Calculations on the surface dissociation step CH3C(N)NCH(CH2)CH2* + * → CH3C(N)NCH(CH)CH2* + H* on Al/Co-terminated CoAl(110) with harmonic transition-state theory on r²SCAN+rVV10//rev-vdW-DF2 (remark: the same calculation in rev-vdW-DF2 missed its lab check on barriers; the slab's lower magnetic state isn't used) yield a lg(k_fwd/s⁻¹) at 200 °C of 8.9, a lg(k_fwd/s⁻¹) at 300 °C of 9.7, a lg(k_fwd/s⁻¹) at 400 °C of 10.3 and a log10 of the reverse reaction rate per site in s⁻¹ at unit coverages and 300 °C of 7.2.